bare Cu(111), surface Cu atom (bonded to 11 Cu, and to Al of the adsorbate; 2.0 Å below the adsorbate-free surface's top heavy atom; one of 3 alike) beside the adsorbed product of the step AlMe* → Al* + Me* (earlier: AlMe3 monomer dissociates at its bond to Me, then the fragment gives Me to the face), coverage 1.14 per nm²; r2SCAN ΔSCF on r2SCAN+rVV10 geometries (remark: its lab check passed, but had no case like this; the product may have lower forms); Cu 2p3/2 binding energy (referenced to the Fermi level, calibrated to one measured line): 932.90 eV; binding energy offset of the copper 2p3/2 photoemission peak from the substrate's own peak: 0.09 eV; initial-state contribution to the Cu 2p3/2 core-level shift relative to the substrate peak: 0.08 eV; final-state contribution to the Cu 2p3/2 core-level shift relative to the substrate peak: 0.01 eV